According to HISS, Ga2Ni4FeMn (P4/mmm) (uniaxially strained by +3% along [001]) (remark: doubtful: it relaxed to a cell whose proportions differ from the given one's by over 8%) has a magnetic moment per atom of 1.17 Bohr magnetons per atom.
According to r²SCAN, chromic fluoride (CrF3) (Pm-3m) has a magnetic moment per atom of 0.75 Bohr magnetons per atom.
According to r2SCAN+rVV10, Bi3CoMn (Cmmm) has a magnetic moment per atom of 0.90 Bohr magnetons per atom.
At the MS-PBEl level, Rh3MnAs4 (Pm) shows a magnetic moment per atom of 0.25 Bohr magnetons per atom.